First-principles data

We ran PBEsol on Ca₅B₃O₉F (No. 8) (uniaxial [010] strain of +1.5%) (remark: without LO-TO splitting) and found that its highest optical phonon frequency at Γ is 1319 cm-1.